Relaxed structures from a DFT study of an O vacancy near the interface of HfO2/SiO2 on Si0.75Ge0.25(001) strained to Si

They can include metastable forms and reference structures, such as a clean host or a free molecule. Learned potentials proposed many of the starting structures, and made any amorphous part.

A periodic cell (Ge22H4Hf33O129Si100, charge +2), relaxed in r2SCAN:
288
Lattice="10.8885 0 0 0 10.8885 0 1.0626 -0.3853 38.1647" pbc="T T T"
O 2.843 2.77 0.122
Si 4.049 3.869 0.196
O 8.319 8.137 0.17
Si 9.482 9.274 0.171
Si 4.081 9.395 0.249
Si 1.591 1.753 0.303
Si 2.005 7.053 0.252
Si 7.508 1.803 0.444
Si 7.215 6.973 0.378
Si 9.155 3.578 0.451
Ge 2.835 0.058 1.538
Si 0.258 8.144 1.486
Si 8.52 0.061 1.623
Si 5.69 2.781 1.594
Si 3.071 5.513 1.631
Ge 5.596 8.186 1.625
Ge 8.318 5.381 1.734
Ge 0.063 2.762 1.766
Si 4.304 1.382 2.911
Si 9.821 6.795 2.932
Ge 7.026 9.622 2.945
Ge 1.562 4.217 2.973
Si 1.524 9.526 2.957
Si 6.92 4.092 3.125
Si 4.336 6.814 3.095
Si 9.764 1.3 3.166
Ge 8.412 8.165 4.346
Si 5.619 0.049 4.375
Ge 2.941 2.741 4.359
Si 8.348 2.72 4.434
Si 0.201 5.509 4.437
Si 2.915 8.208 4.37
Si 0.263 -0.038 4.464
Si 5.654 5.48 4.507
Si 1.572 6.855 5.745
Si 1.591 1.374 5.794
Si 6.98 1.371 5.75
Si 4.267 4.113 5.775
Si 9.738 4.102 5.777
Si 7.046 6.837 5.811
Si 9.748 9.525 5.763
Si 4.29 9.557 5.76
Ge 8.36 0.003 7.151
Si 2.971 0.051 7.17
Si 0.217 2.741 7.165
Ge 5.617 2.725 7.16
Ge 2.91 5.482 7.174
Si 8.413 5.482 7.176
Si 5.665 8.204 7.167
Ge 11.073 8.154 7.181
Si 9.741 1.379 8.52
Ge 7.007 4.129 8.539
Si 4.326 6.827 8.538
Ge 1.574 9.578 8.538
Si 4.293 1.378 8.591
Si 1.549 4.107 8.557
Si 9.725 6.807 8.602
Si 7.011 9.537 8.569
Si 5.693 0.036 9.948
Si 11.04 0.014 9.928
Si 2.953 2.798 9.927
Ge 8.363 2.703 9.972
Si 5.641 5.477 9.963
Si 11.099 5.454 9.962
Ge 2.966 8.182 9.966
Si 8.365 8.189 9.964
Si 1.553 1.4 11.15
Si 9.707 4.12 11.293
Si 1.566 6.815 11.328
Si 6.993 6.831 11.305
Si 4.376 9.563 11.29
Si 7.002 1.348 11.411
Si 4.323 4.119 11.372
Si 9.697 9.559 11.362
Ge 2.954 0.102 12.547
Ge 11.056 2.663 12.594
Si 2.987 5.546 12.711
Ge 8.337 5.466 12.739
Si 11.098 8.189 12.69
Si 8.337 -0.015 12.823
Si 5.674 2.739 12.795
Ge 5.684 8.196 12.777
Ge 1.574 4.097 13.89
Si 1.643 9.584 13.899
Si 4.289 1.336 14.092
Si 9.761 1.319 14.103
Si 9.75 6.864 14.083
Si 6.999 4.09 14.21
Si 4.232 6.921 14.2
Ge 7.031 9.531 14.363
Si 0.537 0.158 15.343
Si 2.627 2.51 15.254
Si 10.968 5.266 15.262
Si 8.759 2.99 15.405
Si 3.255 8.778 15.401
Si 5.06 10.435 15.433
Si 5.829 5.754 15.48
O 1.555 1.374 15.719
Si 8.252 7.833 15.651
O 9.871 4.144 15.782
O 7.059 6.751 15.878
H 0.842 5.884 16.365
O 3.034 3.309 16.585
O 11.195 10.231 16.737
H 5.321 -0.02 16.833
O 8.351 2.292 16.807
O 5.071 5.411 16.866
O 2.486 8.668 16.861
O 8.904 8.086 17.12
Si 1.27 9.348 17.741
O 6.595 3.694 18.02
Si 2.544 3.37 18.141
O 9.947 5.867 18.119
O 0.993 3.94 18.184
Si 8.059 2.972 18.283
Si 5.315 4.668 18.291
Si 9.773 7.464 18.37
O 11.224 8.185 18.359
O 2.634 1.882 18.735
Si 10.339 4.377 18.721
O 3.828 4.177 18.775
O 1.924 10.256 18.898
O 7.632 1.78 19.279
O 5.878 5.642 19.446
Si 2.038 0.768 19.739
O 8.995 7.751 19.776
O 11.415 1.294 20.063
O 6.631 10.256 20.127
O 10.567 4.58 20.296
Si 7.541 0.691 20.475
O 9.104 0.266 20.667
Si 6.356 5.259 20.957
O 2.903 0.614 21.079
O 7.802 4.579 21.177
Si 10.371 1.054 21.254
Si 9.19 8.032 21.374
Hf 5.996 8.922 21.44
O 5.265 4.211 21.579
O 6.378 6.74 21.635
O 10.373 8.982 21.714
O 3.243 5.81 21.772
O 7.063 1.317 21.868
Hf 9.671 4.482 21.997
O 4.168 8.289 22.015
O 9.998 2.435 22.097
O 9.305 6.614 22.213
O 1.571 7.774 22.247
O 7.849 8.64 22.172
O 2.838 3.186 22.328
Si 3.868 4.42 22.333
O 11.04 0.308 22.52
Si 3.024 7.24 22.484
O 5.369 10.352 22.733
Hf 3.166 1.099 23.011
O 11.274 4.841 23.277
Hf 0.698 9.268 23.261
Hf 7.555 6.701 23.466
O 2.587 10.003 23.483
Hf 6.526 0.914 23.745
O 4.891 2.04 23.799
O 1.569 1.851 23.904
O 6.453 5.079 23.919
O 3.803 4.687 23.977
Hf 10.413 1.572 24.14
O 8.835 4.881 24.08
O 8.378 2.015 24.2
O 3.329 7.257 24.166
O 5.869 7.663 24.193
Hf 1.847 3.86 24.322
Hf 4.43 9.232 24.273
O 11.443 7.836 24.767
Hf 10.402 6.04 24.875
O 8.717 7.459 24.936
O 10.617 10.623 24.892
O 6.207 10.158 25.043
Hf 7.474 3.648 25.128
Hf 5.017 5.969 25.107
O 3.714 0.414 25.27
O 10.982 3.121 25.415
O 1.359 5.507 25.61
O 6.548 1.684 25.771
O 2.707 3.045 26.05
O 5.582 4.079 25.993
Hf 4.566 2.256 26.133
Hf 2.12 7.346 26.11
O 3.688 8.775 26.16
O 6.68 6.261 26.463
O 3.727 6.045 26.649
O 8.583 9.735 26.684
O 9.771 5.997 26.758
Hf 8.269 7.568 26.933
Hf 10.481 10.435 26.926
Hf 6.772 10.602 26.92
O 1.444 0.789 27.022
O 7.98 3.74 27.032
O 1.224 9.114 27.006
Hf 2.993 10.458 27.042
O 9.916 1.473 27.156
Hf 0.928 2.725 27.287
O 4.748 0.673 27.567
O 6.468 8.759 27.726
Hf 6.458 4.84 27.972
O 4.989 3.26 28.234
O 1.865 6.912 28.2
O 9.908 7.915 28.22
O 7.325 1.037 28.371
O 10.38 3.909 28.358
Hf 8.856 2.488 28.509
O 2.274 3.769 28.47
Hf 3.246 5.531 28.609
O 7.965 6.109 28.68
Hf 9.901 5.841 28.904
O 5.165 6.251 28.987
O 2.732 9.672 29.009
O 10.58 10.337 29.022
Hf 11.657 8.516 29.123
Hf 5.639 1.708 29.377
O 0.911 1.861 29.509
O 7.243 3.423 29.541
Hf 5.745 8.217 29.534
O 5.413 10.394 29.872
O 3.724 1.443 30.049
Hf 2.363 2.924 30.347
O 11.048 6.916 30.276
O 9.256 1.883 30.421
O 2.938 5.067 30.525
O 7.348 8.119 30.535
Hf 10.872 0.489 30.728
Hf 3.575 10.297 30.653
O 9.496 4.651 30.89
O 4.356 8.377 31.013
O 0.882 9.349 31.037
O 5.816 2.487 31.385
Hf 7.892 3.225 31.519
O 1.934 0.833 31.759
O 1.036 3.681 31.77
Si 10.551 4.479 32.09
Si 7.683 8.377 32.093
O 3.463 3.336 32.246
O 7.059 4.911 32.228
Hf 11.135 7.837 32.267
O 9.858 0.089 32.428
O 2.361 7.181 32.412
O 9.144 7.825 32.381
O 7.439 9.933 32.434
Hf 2.481 5.154 32.582
Si 4.809 2.573 32.664
O 7.772 1.693 32.779
O 11.203 5.783 32.776
O 3.214 9.808 32.835
O 6.471 7.575 32.928
Si 8.378 0.23 33.048
Si 2.746 0.446 33.133
O 4.256 1.096 33.079
O 4.704 5.91 33.094
Hf 4.036 7.914 33.085
O 9.752 3.549 33.2
Si 6.351 5.916 33.237
O 5.424 3.305 33.995
O 11.197 8.688 34.079
O 1.927 0.743 34.465
O 2.41 5.155 34.561
O 8.227 0.035 34.68
O 7.167 5.812 34.658
Si 9.967 3.403 34.846
O 3.401 7.579 34.965
O 11.49 2.853 35.216
O 8.784 2.477 35.42
O 9.626 4.878 35.414
O 9.252 7.441 35.413
O 3.473 2.525 35.509
Si 5.098 2.781 35.508
Si 10.755 8.104 35.495
Si 1.943 1.937 35.56
Si 8.481 6.028 35.587
Si 2.424 6.414 35.563
Si 7.787 1.215 35.68
O 6.178 1.555 35.681
O 11.815 6.952 35.907
O 5.43 3.781 36.772
O 10.802 9.193 36.754
O 1.844 1.259 37.045
O 2.849 5.839 37.047
O 7.877 5.955 37.11
O 8.111 0.741 37.197
H 5.796 9.589 37.215
H 10.749 3.666 37.327
O 4.033 7.905 37.97

A periodic cell (Ge22H4Hf33O129Si100, charge +2), relaxed in r2SCAN:
288
Lattice="10.8885 0 0 0 10.8885 0 1.0626 -0.3853 38.1647" pbc="T T T"
O 2.846 2.773 0.126
Si 4.051 3.872 0.197
O 8.32 8.141 0.173
Si 9.482 9.279 0.173
Si 1.591 1.759 0.306
Si 2.004 7.057 0.258
Si 4.082 9.399 0.253
Si 7.213 6.98 0.378
Si 7.507 1.807 0.452
Si 9.154 3.58 0.456
Ge 2.833 0.06 1.541
Si 0.256 8.147 1.489
Si 8.519 0.063 1.627
Si 5.689 2.784 1.6
Si 3.071 5.513 1.634
Ge 5.595 8.189 1.63
Ge 8.314 5.384 1.733
Ge 0.063 2.763 1.771
Si 4.303 1.383 2.914
Si 9.819 6.795 2.932
Ge 7.026 9.623 2.949
Ge 1.562 4.218 2.976
Si 1.523 9.527 2.959
Si 6.92 4.095 3.128
Si 4.336 6.814 3.097
Si 9.763 1.3 3.17
Ge 8.41 8.163 4.349
Si 5.617 0.048 4.378
Ge 2.938 2.74 4.362
Si 8.346 2.72 4.436
Si 0.198 5.507 4.438
Si 2.913 8.206 4.371
Si 0.261 -0.04 4.467
Si 5.652 5.479 4.51
Si 1.57 6.853 5.745
Si 1.589 1.371 5.796
Si 6.978 1.369 5.751
Si 4.265 4.11 5.776
Si 9.736 4.099 5.778
Si 7.044 6.833 5.813
Si 9.747 9.522 5.765
Si 4.287 9.553 5.761
Si 2.968 0.046 7.171
Ge 8.357 -0.001 7.151
Si 0.214 2.736 7.166
Ge 5.613 2.719 7.161
Ge 2.906 5.478 7.174
Si 8.41 5.477 7.177
Ge 11.071 8.149 7.182
Si 5.661 8.199 7.168
Si 9.737 1.373 8.52
Ge 7.004 4.123 8.539
Si 4.323 6.82 8.539
Ge 1.572 9.571 8.539
Si 4.291 1.37 8.591
Si 1.546 4.101 8.556
Si 9.722 6.801 8.601
Si 7.008 9.531 8.568
Si 5.689 0.026 9.948
Si 11.035 0.005 9.927
Si 2.949 2.79 9.923
Ge 8.357 2.695 9.972
Si 11.095 5.445 9.96
Si 5.637 5.468 9.963
Ge 2.962 8.173 9.967
Si 8.361 8.181 9.962
Si 1.551 1.392 11.146
Si 9.702 4.112 11.29
Si 1.561 6.804 11.328
Si 6.99 6.822 11.303
Si 4.375 9.551 11.291
Si 6.997 1.337 11.409
Si 4.319 4.108 11.37
Si 9.692 9.549 11.36
Ge 2.952 0.094 12.54
Ge 11.049 2.651 12.585
Si 2.982 5.532 12.709
Ge 8.333 5.458 12.736
Si 11.091 8.177 12.687
Si 8.329 -0.028 12.822
Si 5.667 2.726 12.793
Ge 5.68 8.181 12.779
Ge 1.566 4.082 13.883
Si 1.641 9.573 13.886
Si 4.283 1.323 14.093
Si 9.757 1.306 14.095
Si 9.745 6.854 14.085
Si 6.996 4.077 14.202
Si 4.23 6.898 14.2
Ge 7.025 9.517 14.366
Si 2.616 2.495 15.248
Si 0.532 0.141 15.33
Si 10.963 5.253 15.259
Si 8.755 2.978 15.393
Si 3.247 8.754 15.386
Si 5.049 10.416 15.431
Si 5.825 5.729 15.484
O 1.548 1.355 15.721
Si 8.243 7.817 15.654
O 9.865 4.131 15.778
O 7.049 6.735 15.875
H 0.836 5.869 16.364
O 3.016 3.31 16.573
O 11.179 10.196 16.713
H 5.305 -0.042 16.833
O 8.339 2.278 16.791
O 2.467 8.625 16.838
O 5.087 5.369 16.877
O 8.884 8.059 17.131
Si 1.252 9.309 17.713
Si 2.53 3.349 18.129
O 6.58 3.633 18.061
O 9.929 5.834 18.123
O 0.98 3.916 18.188
Si 8.059 2.927 18.281
Si 5.311 4.625 18.303
O 11.21 8.152 18.347
Si 9.758 7.431 18.372
O 2.617 1.849 18.696
Si 10.324 4.344 18.725
O 3.816 4.143 18.777
O 1.913 10.22 18.861
O 7.673 1.697 19.248
O 5.867 5.598 19.464
Si 2.023 0.732 19.693
O 8.993 7.714 19.786
O 11.405 1.253 20.039
O 6.649 10.19 20.119
O 10.55 4.544 20.301
Si 7.558 0.626 20.456
O 9.114 0.201 20.691
O 2.902 0.571 21.025
Si 6.354 5.198 20.969
O 7.798 4.513 21.18
Si 10.385 1.004 21.251
Si 9.185 7.98 21.387
Hf 6 8.852 21.428
O 5.268 4.147 21.594
O 6.382 6.671 21.663
O 10.368 8.928 21.739
O 7.064 1.28 21.834
O 3.252 5.754 21.803
Hf 9.661 4.431 22.006
O 4.17 8.23 22.014
O 10.012 2.384 22.092
O 9.294 6.56 22.219
O 7.843 8.586 22.181
O 2.826 3.138 22.311
Si 3.87 4.357 22.346
O 1.567 7.702 22.273
O 11.085 0.266 22.506
Si 3.029 7.187 22.504
O 5.41 10.277 22.723
Hf 3.121 1.032 22.952
O 11.267 4.807 23.275
Hf 0.702 9.214 23.272
O 2.594 9.943 23.435
Hf 7.553 6.642 23.491
Hf 6.563 0.86 23.707
O 4.874 1.954 23.742
O 1.578 1.814 23.907
O 3.818 4.594 24.001
O 6.451 5.006 23.965
Hf 10.424 1.527 24.138
O 8.835 4.853 24.096
O 8.398 1.976 24.188
O 3.346 7.204 24.181
O 5.873 7.611 24.215
Hf 1.824 3.832 24.322
Hf 4.439 9.187 24.276
O 11.455 7.812 24.797
Hf 10.41 6.022 24.877
O 8.724 7.447 24.933
O 10.624 10.582 24.89
O 6.201 10.146 25.05
Hf 5.022 5.914 25.136
O 3.693 0.337 25.211
Hf 7.482 3.604 25.176
O 10.977 3.08 25.412
O 1.363 5.475 25.606
O 6.554 1.672 25.707
Hf 4.515 2.197 25.879
O 2.693 3.015 26.054
O 5.567 4.009 26.084
Hf 2.14 7.31 26.154
O 3.698 8.765 26.17
O 6.691 6.255 26.473
O 3.74 6.019 26.659
O 8.583 9.758 26.674
O 9.772 5.98 26.753
Hf 6.8 -0.261 26.915
Hf 8.283 7.575 26.929
Hf 10.502 10.406 26.939
O 1.436 0.767 27.004
O 1.262 9.108 27.014
Hf 3.001 10.465 27.047
O 7.978 3.745 27.066
O 9.906 1.442 27.175
Hf 0.921 2.708 27.303
O 4.667 0.882 27.509
O 6.481 8.796 27.707
Hf 6.492 4.906 28.046
O 1.913 6.883 28.215
O 9.959 7.932 28.164
O 7.249 1.117 28.346
O 10.372 3.899 28.356
Hf 8.859 2.479 28.524
O 2.222 3.777 28.475
O 4.884 3.652 28.606
Hf 3.357 5.461 28.636
O 8.009 6.159 28.701
Hf 9.94 5.843 28.89
O 5.203 6.374 28.999
O 2.753 9.697 29.008
O 10.602 10.32 29.027
Hf 0.819 8.5 29.119
Hf 5.578 1.865 29.346
O 0.907 1.853 29.507
Hf 5.754 8.311 29.536
O 7.279 3.452 29.555
O 5.385 10.456 29.801
O 3.715 1.487 30.06
Hf 2.343 2.952 30.347
O 11.044 6.931 30.27
O 9.255 1.862 30.428
O 2.886 5.106 30.532
O 7.37 8.192 30.52
Hf 10.882 0.476 30.731
Hf 3.582 10.338 30.658
O 9.518 4.646 30.894
O 4.387 8.448 31.043
O 0.919 9.35 31.033
O 5.842 2.478 31.392
Hf 7.912 3.224 31.533
O 1.933 0.843 31.762
O 1.044 3.676 31.806
Si 10.563 4.49 32.103
Si 7.694 8.398 32.086
O 3.492 3.371 32.221
O 7.062 4.91 32.228
Hf 11.145 7.853 32.266
O 9.869 0.074 32.431
O 2.375 7.201 32.416
O 9.154 7.841 32.373
O 7.439 9.945 32.463
Hf 2.497 5.173 32.591
Si 4.819 2.587 32.657
O 7.8 1.703 32.805
O 11.216 5.801 32.774
O 6.485 7.579 32.906
O 3.208 9.826 32.858
Si 8.395 0.233 33.064
Si 2.739 0.462 33.139
O 4.247 1.117 33.072
O 4.709 5.929 33.094
Hf 4.043 7.94 33.092
O 9.752 3.571 33.215
Si 6.358 5.927 33.227
O 5.428 3.313 33.995
O 11.202 8.698 34.08
O 1.917 0.767 34.467
O 2.413 5.168 34.571
O 8.254 0.043 34.697
O 7.171 5.828 34.652
Si 9.968 3.421 34.86
O 3.409 7.591 34.976
O 11.493 2.877 35.228
O 8.789 2.492 35.438
O 9.627 4.895 35.428
O 9.254 7.456 35.414
O 3.478 2.534 35.512
Si 5.104 2.786 35.506
Si 10.758 8.117 35.497
Si 1.944 1.957 35.566
Si 8.48 6.045 35.587
Si 2.429 6.428 35.569
Si 7.796 1.225 35.686
O 6.184 1.561 35.676
O 11.819 6.967 35.913
O 5.436 3.783 36.775
O 10.802 9.203 36.758
O 1.844 1.272 37.048
O 2.849 5.846 37.053
O 7.868 5.973 37.107
O 8.106 0.749 37.206
H 5.796 9.591 37.218
H 10.751 3.665 37.333
O 4.033 7.909 37.978

A periodic cell (Ge22H4Hf33O129Si100), relaxed in r2SCAN:
288
Lattice="10.8885 0 0 0 10.8885 0 1.0626 -0.3853 38.1647" pbc="T T T"
O 2.846 2.788 0.087
O 8.318 8.158 0.132
Si 4.058 3.88 0.224
Si 9.489 9.289 0.2
Si 1.599 1.77 0.34
Si 2.014 7.085 0.295
Si 4.081 9.419 0.311
Si 7.216 6.999 0.412
Si 7.515 1.828 0.495
Si 9.156 3.604 0.504
Si 0.261 8.168 1.518
Ge 2.839 0.09 1.576
Si 5.692 2.805 1.629
Si 3.088 5.536 1.649
Si 8.534 0.081 1.65
Ge 5.606 8.208 1.655
Ge 0.082 2.788 1.787
Ge 8.32 5.422 1.762
Si 4.31 1.414 2.974
Ge 1.575 4.248 3.026
Si 9.826 6.828 2.997
Si 1.531 9.556 3.005
Ge 7.038 9.649 2.998
Si 4.348 6.838 3.139
Si 9.778 1.331 3.205
Si 6.931 4.126 3.168
Si 5.636 0.083 4.414
Ge 2.955 2.784 4.401
Si 2.933 8.241 4.411
Ge 8.426 8.207 4.391
Si 0.278 0.002 4.511
Si 8.366 2.758 4.477
Si 0.227 5.552 4.478
Si 5.673 5.517 4.554
Si 6.993 1.413 5.809
Si 9.76 4.148 5.841
Si 4.283 4.155 5.836
Si 1.59 6.902 5.811
Si 4.307 9.595 5.822
Si 9.762 9.572 5.826
Si 1.612 1.417 5.856
Si 7.063 6.883 5.875
Si 2.995 0.1 7.231
Ge 8.383 0.059 7.201
Si 0.245 2.788 7.23
Ge 5.632 2.769 7.21
Ge 2.942 5.54 7.223
Si 8.437 5.539 7.24
Ge 0.208 8.21 7.23
Si 5.687 8.251 7.233
Si 9.763 1.428 8.6
Si 1.591 4.165 8.626
Ge 7.021 4.18 8.605
Si 4.351 6.876 8.624
Ge 1.59 9.634 8.615
Si 7.036 9.601 8.641
Si 4.316 1.431 8.672
Si 9.751 6.879 8.68
Si 5.733 0.106 10.025
Si 11.061 0.071 10.005
Ge 8.39 2.773 10.02
Si 2.983 2.858 10.015
Si 5.67 5.521 10.037
Si 11.143 5.524 10.017
Ge 3 8.252 10.024
Si 8.392 8.269 10.047
Si 1.563 1.468 11.246
Si 9.745 4.19 11.349
Si 1.606 6.882 11.405
Si 7.019 6.893 11.381
Si 4.403 9.639 11.366
Si 7.051 1.436 11.501
Si 4.376 4.162 11.497
Si 9.715 9.645 11.492
Ge 3.02 0.209 12.598
Ge 11.05 2.748 12.667
Si 3.025 5.614 12.793
Ge 8.416 5.553 12.777
Ge 5.715 8.274 12.824
Si 11.144 8.255 12.771
Si 8.356 0.116 12.97
Si 5.752 2.781 12.951
Si 1.685 9.69 13.928
Ge 1.612 4.124 13.979
Si 4.395 1.304 14.23
Si 9.78 6.93 14.2
Si 9.787 1.505 14.316
Si 7.152 4.222 14.344
Si 4.277 6.995 14.263
Ge 6.947 9.678 14.435
Si 2.754 2.553 15.29
Si 0.613 0.289 15.354
Si 11.121 5.407 15.382
Si 3.3 8.861 15.396
Si 5.935 5.89 15.509
Si 8.255 8.039 15.64
O 1.647 1.47 15.83
Si 8.883 3.214 15.764
Si 5.041 10.478 15.759
O 7.118 6.915 15.989
H 1.1 6.117 16.343
O 10.153 4.291 16.507
O 3.139 3.404 16.628
O 2.422 8.629 16.824
O 11.233 10.365 16.754
O 5.274 5.449 16.931
H 6.879 0.748 16.97
O 8.937 8.38 17.11
O 8.369 2.73 17.242
O 5.772 2.967 17.596
Si 1.343 9.479 17.691
Si 7.021 1.956 17.773
O 10.155 6.236 18.072
Si 2.663 3.525 18.157
O 1.242 4.31 18.237
Si 5.312 4.419 18.15
Si 10.577 4.709 18.25
Si 9.795 7.792 18.345
O 11.216 8.525 18.527
O 2.155 10.39 18.748
O 3.843 4.394 18.847
O 2.638 2.093 18.857
O 7.138 1.618 19.339
O 6.367 4.905 19.282
Si 2.105 0.819 19.677
O 10.005 4.237 19.682
O 8.925 7.846 19.725
O 11.438 1.183 19.996
O 6.604 9.994 20.149
O 9.065 0.246 20.412
Si 7.445 0.478 20.437
Si 6.373 4.959 20.889
O 2.943 0.575 21.027
Si 10.327 0.957 21.117
Si 9.13 7.94 21.325
O 6.284 6.512 21.397
Hf 5.916 8.683 21.438
O 5.18 4.041 21.5
O 7.746 4.42 21.537
Hf 9.724 4.362 21.675
O 3.156 5.678 21.759
O 10.256 8.914 21.763
O 7.128 1.043 21.897
O 4.048 8.149 21.921
O 9.973 2.354 21.95
O 9.326 6.453 22.013
O 7.77 8.39 22.168
O 2.781 3.072 22.29
Si 3.816 4.297 22.292
O 1.455 7.627 22.25
O 10.94 0.218 22.426
Si 2.925 7.116 22.455
O 5.323 10.182 22.72
Hf 3.129 0.955 22.949
O 11.226 4.686 23.09
Hf 7.539 6.417 23.287
Hf 11.518 9.181 23.255
O 2.535 9.874 23.405
Hf 6.518 0.72 23.735
O 4.875 1.892 23.728
O 1.534 1.719 23.834
O 3.783 4.543 23.942
O 6.397 4.886 23.927
Hf 10.372 1.479 24.041
O 8.823 4.74 24.015
O 5.818 7.479 24.002
O 3.273 7.149 24.129
O 8.359 1.871 24.159
Hf 1.78 3.747 24.231
Hf 4.381 9.086 24.239
Hf 10.355 5.929 24.765
O 8.624 7.287 24.784
O 11.367 7.763 24.759
O 10.601 10.553 24.843
Hf 7.471 3.516 25.101
Hf 4.994 5.851 25.075
O 6.149 10.009 25.059
O 3.672 0.264 25.175
O 10.947 3.021 25.339
O 1.321 5.412 25.466
O 6.529 1.568 25.7
Hf 4.493 2.138 25.866
O 2.66 2.947 25.976
O 5.545 3.939 26.046
Hf 2.078 7.235 26.097
O 3.653 8.678 26.135
O 6.622 6.222 26.419
O 3.684 5.942 26.59
O 8.56 9.687 26.594
O 9.75 5.936 26.655
Hf 8.258 7.491 26.814
Hf 10.472 10.357 26.899
Hf 6.779 10.559 26.908
O 1.418 0.71 26.969
O 7.951 3.689 27
O 1.231 9.055 26.966
Hf 2.974 10.393 27.013
O 9.889 1.393 27.151
Hf 0.898 2.651 27.248
O 4.632 0.816 27.484
O 6.472 8.733 27.692
Hf 6.461 4.843 27.982
O 9.934 7.875 28.087
O 1.853 6.806 28.152
O 7.232 1.062 28.328
O 10.353 3.864 28.292
O 2.21 3.711 28.419
Hf 8.837 2.443 28.492
O 4.866 3.587 28.559
Hf 3.323 5.407 28.591
O 7.989 6.11 28.609
Hf 9.923 5.812 28.832
O 5.175 6.316 28.947
O 2.728 9.636 28.974
O 10.57 10.269 28.987
Hf 11.671 8.454 29.082
Hf 5.559 1.813 29.336
O 0.889 1.81 29.472
O 7.265 3.424 29.515
Hf 5.74 8.248 29.518
O 5.365 10.409 29.772
O 3.694 1.442 30.033
O 11.006 6.899 30.22
Hf 2.322 2.914 30.322
O 9.242 1.829 30.384
O 2.852 5.062 30.483
O 7.35 8.142 30.512
Hf 3.557 10.288 30.633
Hf 10.863 0.436 30.704
O 9.513 4.611 30.851
O 4.37 8.406 31.011
O 0.896 9.312 30.996
O 5.823 2.461 31.364
Hf 7.898 3.205 31.512
O 1.909 0.811 31.736
O 1.031 3.639 31.778
Si 10.551 4.459 32.072
Si 7.686 8.364 32.078
O 3.484 3.349 32.188
O 7.057 4.888 32.218
O 9.15 7.809 32.341
Hf 11.141 7.83 32.272
O 9.856 0.053 32.404
O 2.372 7.169 32.386
O 7.441 9.914 32.451
Si 4.809 2.565 32.648
Hf 2.489 5.142 32.588
O 11.213 5.774 32.727
O 7.788 1.672 32.751
O 3.191 9.8 32.818
O 6.478 7.553 32.901
O 4.233 1.087 33.024
Si 8.385 0.213 33.06
Si 2.724 0.439 33.121
O 4.707 5.903 33.077
Hf 4.034 7.91 33.091
O 9.74 3.558 33.189
Si 6.358 5.897 33.237
O 5.418 3.286 33.981
O 11.18 8.68 34.064
O 1.918 0.749 34.453
O 2.416 5.173 34.553
O 8.244 0.046 34.687
O 7.17 5.808 34.653
Si 9.967 3.412 34.852
O 3.395 7.582 34.946
O 11.493 2.855 35.195
O 8.773 2.487 35.388
O 9.626 4.892 35.396
O 9.243 7.449 35.386
O 3.474 2.521 35.47
Si 5.101 2.776 35.52
Si 10.744 8.114 35.508
Si 1.944 1.934 35.576
Si 8.477 6.037 35.61
Si 2.424 6.421 35.584
Si 7.796 1.222 35.706
O 6.183 1.546 35.655
O 11.803 6.946 35.866
O 5.44 3.775 36.769
O 10.816 9.192 36.755
O 1.857 1.265 37.051
O 2.852 5.881 37.061
O 7.883 5.974 37.122
O 8.128 0.782 37.216
H 10.714 3.656 37.348
H 5.799 9.618 37.275
O 4.035 7.937 37.977
